Computed values

| formula | space group | system | method | remark | e²qQ/h for ⁶⁹Ga [MHz] | Voronoi spin population of the atom [electrons] |
|---|---|---|---|---|---|---|
| wurtzite GaN | P63mc, No. 186 | platinum interstitial defect (Pt(i)), charge +3, spin 1/2, about C1 symmetry, nucleus: Ga with 4 N at 1.93 to 1.98 Å, 4.32 Å from the atom with the most spin | DD-PBE0 on HSE06 geometries | this charge is never the stable one | 22.2 | 0.027 |